CaPdSn (Pnma), (201) surface / DFT-r2SCAN / surface energy 0.96 J/m^2
As2BeMn2 (P42/nmc) / DFT-r2SCAN / average volume per atom 17.9 Å³ per atom
Ca2SeY (P4/nmm), compare: mixture / LDA against the same mixture relaxed again / E(compound) − E(competing-phase mixture) in DFT-LDA 116 meV atom⁻¹
PtSiV (Pnma) / DFT (LDA) / average volume per atom 13.5 Å³ per atom
C2HfMgTi2 (P63/mmc) / DFT-r2SCAN / average volume per atom 14.7 Å³ per atom
pyrochlore Lu2O7V2 (Fd-3m) / r2SCAN+U / mass density 7.71 g/cm³ / formation energy ΔE_cp relative to the most competing phases 35 meV atom⁻¹
N5Ta2V (P-1) / DFT-r2SCAN / ΔH_f -0.99 eV atom⁻¹
Y2HgS4 (I-4m2), (114) surface / r2SCAN+rVV10 / ionisation energy 5.19 eV
Cu3HfO5 (P-1) / DFT-r2SCAN / ΔH_f -1.70 eV atom⁻¹
N2SiYb (P21/c) / DFT-r2SCAN / ΔH_f -1.38 eV atom⁻¹
C2Nb7 (P-1), without spin polarization / DFT-r2SCAN / average volume per atom 15.5 Å³ per atom
Hf2O13Sn4Ta2 (P1) / DFT-r2SCAN / mass density 7.56 g/cm³ / cohesive energy E_c 6.36 eV atom⁻¹
Mo5Si2 (P1) / DFT-r2SCAN / average volume per atom 14.6 Å³ per atom
Cu3O4 (P21) / r2SCAN+U / modulus of elasticity in shear 53 GPa / elastic modulus 136 GPa
BaMo2O6 (R3m) / DFT-r2SCAN / net magnetic moment μ 0.22 μ_B/atom
OZr3 (P63/mmc) / DFT-r2SCAN / net magnetic moment μ 0.00 μ_B/atom
Fe6CoRhPt (P-3m1), (11-21) surface / DFT-r2SCAN / surface energy 2.40 J/m^2
HfMnN2 (P3m1) / DFT-HSE06 / calculated bandgap energy 2.24 eV
Fe8NiPt7 (P4/mmm), double counting: fixed, kelvin: 600 / r2SCAN+DMFT at 600 K with a fixed double counting, paramagnetic / energy gap from paramagnetic DMFT 0.0 eV
H2Li2Pd (I4/mmm) / DFT-r2SCAN / H2 release energy 1.11 eV per molecule / first-stage gravimetric H2 release capacity 0.82 %
stannite-type copper cobalt germanium sulfide / DFT-r2SCAN / mass density 4.43 g/cm³ / formation energy ΔE_cp relative to the most competing phases -6 meV atom⁻¹ / cohesive energy E_c 3.98 eV atom⁻¹; vs measured: density 4.348 g/cm³ (tetragonal, from X-ray lattice parameters)
MnPtO4 (Fdd2) / BEEF-vdW / largest site-resolved magnetic moment 2.39 Bohr magnetons / volume magnetization μ_0M 0.00 T / ferromagnetic stabilization energy relative to the lowest competing magnetic order -15 meV per magnetic atom
rhombohedral FeF3 (R-3c), start: HSE06 / spin-polarised G₀W₀@HSE06 (with PBEsol+U's spin-orbit coupling added) / HSE06+G0W0 band gap with spin-orbit coupling 7.96 eV / conduction band edge spin splitting (HSE06+G0W0 with SOC) 0.00 eV / HSE06+G0W0+SOC energy of the lowest empty d level relative to the conduction band minimum 0.00 eV
CoI7TiY (C2/m) / r2SCAN+U+rVV10 / average volume per atom 38.1 Å³ per atom